Compound & Case & Functional & Remark & Result \\
\hline
gaseous HfF2(OH)2 & name: difluorodihydroxohafnium & binary-encounter-Bethe (BEB) theory on Hartree-Fock orbitals with an ωB97M-V threshold & not checked against measurements; Hartree-Fock's electronic state may differ from DFT's & electron-impact total ionization cross section (TICS) at 15 eV 0.235 Å²; electron-impact total ionization cross section (TICS) at 20 eV 1.48 Å²; electron-impact total ionization cross section (TICS) at 30 eV 4.17 Å²; electron-impact total ionization cross section (TICS) at 50 eV 6.92 Å²; electron-impact total ionization cross section (TICS) at 70 eV 8.12 Å²; electron-impact total ionization cross section (TICS) at 100 eV 8.62 Å² \\
an extra Al atom in amorphous Si2N2O & mean over cells' lowest sites & HSE06 on r2SCAN geometries & not checked against measurements; a learned potential made the glass; charge or spin leaves the guest in some cells; the guest binds to a flaw of the glass in some cells & (1+/0) thermodynamic transition level above the valence band edge 2.79 eV \\
wurtzite Al0.67Sc0.33N with Gd on 8.33% of the cation sites & stress-free, one quasi-random Al28Sc16Gd4N48 cell & HSE06 & this method missed its lab check; 4f levels left out & theoretical band gap (counting any defect levels) 4.25 eV \\
bare Co(0001) surface & band of the wag of CH2 bonded to C and S (mixed with the rock of CH3 bonded to C; one mode per cell) at the reacting site after the step EtSH → SEt* + H* (EtSH dissociates at a bond to H), 0.8 nm² cell & PBEsol & not checked against measurements; the product may have lower forms & per-cell infrared absorption intensity for light polarized normal to the surface 11 km/mol \\
CH2CN on Si-terminated CoSi2(111) & - & rev-vdW-DF2 & - & sum of net atomic Bader charges over the adsorbate -1.28 e; ΔΦ_ads at an area of 1.12 nm² per adsorbate -0.47 eV; largest harmonic frequency of the adsorbed species 3071 cm-1 \\
amorphous InGaZnO4 of low density (5.24 g/cm³) & O atom (of a hydroxyl; neighbours Zn at 2.12 Å (which has 4 O), In at 2.25 Å (5 O), In at 2.40 Å (6 O); H at 0.970 Å; 0.97 Å from the defect) at interstitial H (charge +1; as a hydroxyl; nearest metals In at 2.8 Å, Zn at 2.9 Å, In at 3.0 Å, Zn at 3.0 Å and In at 3.1 Å) & LAK on r2SCAN geometries & such values missed their lab check; a learned potential made the glass; includes a lasting rearrangement of the glass & ¹⁷O NMR quadrupolar coupling parameter C_Q -6.19 MHz; ηQ 0.04 \\
amorphous oxide with a metal composition of In:Ga:Zn = 1:3:2 & In atom (neighbours O at 2.11, 2.15, 2.15, 2.19 and 2.25 Å; H at 2.17 Å; nearest metal Ga at 2.99 Å; 2.17 Å from the defect) at interstitial H (charge 0; as H on metal; nearest metals Zn at 1.9 Å, In at 2.2 Å, Ga at 2.2 Å, Ga at 3.1 Å and Ga at 3.3 Å) & HSE06 on r2SCAN geometries & a learned potential made the glass; the structure isn't a minimum in HSE06; this form is never the stable one in HSE06 & s-projected atomic spin population (PAW sphere) -0.009 electrons; p spin population ρp inside the atom's PAW sphere -0.006 electrons; d-projected spin population within the atomic PAW sphere 0.005 electrons \\
bare Mo(110) surface & reaction Mo(CO)6 → Mo(CO)5* + CO* at a full inhibitor layer of hexanethiol (bound by HexSH → C6H13* + S* + ½ H2; 2.6 per nm²), 1.54 nm² cell & rev-vdW-DF2//r2SCAN+rVV10 & not checked against measurements; other bonds change too; the inhibitors move aside, over an unknown barrier & energy of the adsorbed products relative to the separated reactants -1.10 eV \\
gaseous RuCl2⁺ & quartet, cation of: ruthenium dichloride & ωB97X-D3(BJ) & - & Hirshfeld atomic charge of Ru 0.85 e; Hirshfeld partial charge on each chlorine atom 0.08 e; Hirshfeld spin on Ru 2.44; Hirshfeld spin population on each Cl atom 0.28 \\
complex formed between RuCl2(CO)3 and SiH3 prior to the gas-phase abstraction yielding RuCl(CO)3 and SiH3Cl & doublet & ωB97X-D3(BJ) & - & ΔS(298 K, 1 bar) relative to separated reactants -144.8 J/(mol K); r(Ru–Si) for the extra bond linking the two reactants 2.42 Å; MBO(Ru–Si) for the additional bond between reactants 1 and 2 0.82; total Hirshfeld charge of the reactant 1 fragment 0.07 e; net spin population (α − β) on the first reactant moiety 0.96 \\
Si0.5Ge0.5(100)-(2×1) with the dangling bond of each dimer atom saturated by one H & Si2H6 adsorbed, 1.22 nm² cell, gas at 10 Pa & transition-state theory on r2SCAN+rVV10 & not checked against measurements; one random arrangement of the alloy & common logarithm of the fraction of sites occupied by the intact molecule at equilibrium at 250 °C, disregarding reactions -8.7 \\
dissociation of adsorbed Ti(CH3C(CH3)O) into adsorbed Ti and adsorbed CH3C(CH3)O on N/Ti-terminated TiN(100) & - & harmonic transition-state theory on optB88-vdW//rev-vdW-DF2 & the same calculation in rev-vdW-DF2 missed its lab check on barriers & log10 of the forward rate constant in s⁻¹ at 200 °C -4.6; log10 of the forward rate constant in s⁻¹ at 300 °C -1.4; log10 of the forward rate constant in s⁻¹ at 400 °C 0.9; log10 of the reverse rate constant in s⁻¹ at 300 °C, per site at unit coverages 12.6 \\
the reaction Ru(tmm)(CO)3* + O* → Ru(CO)3* + CH2C(CH2)CH2O* on Ru(0001) precovered with 10.1 O per nm² & 1.59 nm² cell, tmm: trimethylenemethane & harmonic transition-state theory on r2SCAN+rVV10//rev-vdW-DF2 & the same calculation in rev-vdW-DF2 missed its lab check on clean surfaces' barriers; the barrier may be far too high, as the path may not begin at the reactant's lowest pose; the barrier may be too low, as DFT didn't follow the whole path; DFT didn't follow the whole path; may be too fast, as any rise to the separated fragments isn't counted & log10 of the forward rate constant in site⁻¹ s⁻¹ at 200 °C and unit coverages -12.6; log10 of the forward rate constant in site⁻¹ s⁻¹ at 300 °C and unit coverages -8.1; log10 of the forward rate constant in site⁻¹ s⁻¹ at 400 °C and unit coverages -5.0 \\
Ge(001)-(2×1):H surface, apart from the reacting sites & reaction Cl* + H* → HCl(g) (recombinative desorption; both atoms leave one Ge atom) with both atoms from the first of two neighbouring top atoms that aren't dimerised (GeH-Cl and SnH-H), 2.56 nm² cell & RPBE//r2SCAN+rVV10 & r2SCAN+rVV10 missed its lab check on barriers & forward reaction barrier, Ea,fwd 1.60 eV; activation energy of the reverse reaction starting from the adsorbed products 1.06 eV \\
the reaction Si2* → 2 Si* on Al/Rh-terminated RhAl(110) & - & RPBE//rev-vdW-DF2 & not checked against measurements; an adsorbate's atoms are at most weakly bonded to each other & ΔE_rxn (species adsorbed separately) -0.02 eV \\
gaseous ZrI & name: zirconium monoiodide & CCSD(T)//ωB97X-D3(BJ) & not checked against measurements; a ground state's spin is unsure & adiabatic ionization energy (AIE) 6.37 eV; adiabatic EA 1.41 eV \\